DFT results

With PET-OMat-S (machine-learned potential), we obtain for Pt₂AgGa₂ (P3̄m1, no. 164) a G_Hill of 19.34 GPa, an aggregate Young's modulus Y (VRH) of 55.14 GPa, a C11 of 154.7 GPa, a C12 of 112.8 GPa, a C13 of 103.8 GPa and a C33 of 166.3 GPa.
With r2SCAN, we obtain for ZnVAlO4 (Imma) a net magnetization of 0.3 μB per atom.
Calculations on K₃Ta₂SbO₉ (P3̄m1, no. 164) with HSE06 yield a calculated band gap of 4.6 eV.
Calculations on ordered AgZnAl₀.₅Ga₀.₅Te₃ (P1, no. 1) (under an applied pressure of 1.5 GPa) with HSE06 yield a maximum first-shell bond length around aluminum of 2.663 Å and a relative change in volume ΔV/V0 of -3.033 %.